Simulation summary

formula & symmetry & case & functional & remark & result \\
\hline
Cu2Al3 & P-3m1 & neutral Al-on-Cu antisite, 30-atom cell & DFT-PBE & - & density of states within about 0.4 eV of the Fermi level 0.321 states/eV per atom \\
CoNiSi$_2$(010) slab & Pmc2$_1$, No. 26 & 17.5 Å film & DFT-PBE & - & density of states within about 0.2 eV of the Fermi level 0.437 states/eV per atom \\
In$_2$Ga$_3$As$_4$Sb & R3m, No. 160 & - & PET-OMAD-S (machine-learned potential) & - & elastic constant C44 23.86 GPa; Poisson's ratio (Hill average) 0.283; Vickers hardness (empirical estimate) 4.168 GPa; longitudinal speed of sound in a polycrystal 4.080 km/s; transverse speed of sound in a polycrystal 2.245 km/s; elastic Debye temperature 251.2 K \\
HfZrS$_6$ & Pm, No. 6 & - & MACE-MPA-0+D3(BJ) (machine-learned potential) & - & formation energy -1.4 eV per atom \\
MoW2S3Te3 & - & sheet & DFT-PBE & - & mean distance to the nearest neighbour 2.530 Å; height between the outermost atoms 3.386 Å; lattice constant a 5.833 Å; mean distance from Mo to its 6 nearest neighbours 2.585 Å; mean distance from W to its 6 nearest neighbours 2.582 Å \\
CaCl2-type VO$_2$ & - & neutral vanadium-site vacancy, 24-atom cell, O-rich & DFT-PBE & doubtful & formation energy -2.7 eV \\
TaMo3Se8 & Cm & sheet, 1 layer & vdW-DF-C09 & doubtful: it includes the strain energy of another functional's geometry & formation energy -0.6 eV per atom \\
FeCoNi(100) slab & Imm2, No. 44 & 4.8 Å film & DFT (LDA) & - & mean distance to the nearest neighbour 2.341 Å; distance between the film's outermost nuclei 3.478 Å; shortest distance between two atoms 2.310 Å \\
Cd3ZnS4 & P3m1 & neutral Cd vacancy (site 3 of 3), under -2.4% of biaxial strain in the (0001) plane (on the ordered crystal's own axes), 32-atom cell, from the pure elements & PET-OMat-S+D3(BJ) (machine-learned potential) & - & formation energy 3.2 eV \\
W$_5$Mo$_2$C$_7$ & Cm, No. 8 & neutral tungsten-site vacancy (site 4 of 5), 42-atom cell, from the pure elements & SevenNet-0 (machine-learned potential) & - & formation energy 2.5 eV \\
Al$_2$SeS & R3m, No. 160 & aluminum-site iron (site 2 of 4), 6.25% Fe & DFT (LDA) & doubtful: the moment doesn't fit the electron count, so bands are partly filled on this k-mesh & net spin moment of the cell 3.236 μB; largest spin moment on one atom 2.913 μB \\
TiFe3Co2 & Cmmm & - & PET-OMat-S (machine-learned potential) & - & volume 12 Å³ per atom \\
wurtzite BeTe(11$\bar{2}$0) slab & P6$_3$mc, No. 186 & 8.0 Å film & DFT-PBEsol & doubtful: it includes the strain energy of another functional's geometry & surface energy 0.5 J/m² \\
HfZrN$_2$ & P$\bar{6}$m2, No. 187 & nitrogen-site carbon, 5.56% C & DFT (r2SCAN) & - & density of states within about 0.4 eV of the Fermi level 0.243 states/eV per atom \\
SnTiGe4O12 & No. 5 & - & revTPSS & - & volume 13 Å³ per atom \\
ScBi2SbTe6 & Cm & neutral Bi interstitial, 30-atom cell, from the pure elements & SevenNet-0 (machine-learned potential) & doubtful: it includes the strain energy of another functional's geometry & formation energy 1.7 eV \\
HfZrS2TeSe & - & sheet & DFT-PBE & doubtful: it includes the strain energy of another functional's geometry & formation energy -1.3 eV per atom \\
TaC & - & (001)-oriented film, about 11 Å thick, with V for the outermost Ta & DFT-PBE & - & computed band gap 0.0 eV \\
In$_2$PSb(11$\bar{2}$0) slab & R3m, No. 160 & 6.6 Å film & DFT-PBE & - & ionization energy 4.7 eV \\
ZrTiNbN$_3$(010) slab & Imm2, No. 44 & 6.6 Å film & rev-vdW-DF2 & - & work function 2.9 eV \\
CoPt$_3$Al$_6$ & P3m1, No. 156 & neutral aluminum-site vacancy (site 1 of 6), 30-atom cell, from the pure elements & SevenNet-l3i5 (machine-learned potential) & - & formation energy 2.1 eV \\
TiP-type HfAs & - & - & MACE-MPA-0 (machine-learned potential) & - & formation energy -1.0 eV per atom \\
Sr$_2$TiSnO$_6$(100) slab & P4/mbm, No. 127 & 11.3 Å film & optB88-vdW & - & ionization energy 6.2 eV \\
GaAl5P3As3 & P3m1 & Zn substituting for Al (site 3 of 5), 1 in 20 & r²SCAN+rVV10 & - & substitution energy 1.4 eV \\